First-principles data

According to r2SCAN, a CoFe₃(110) slab in P4/mmm (top layer a half-occupied layer of FeCo, then 2 Fe) has an E_surf of 2.83 J/m2.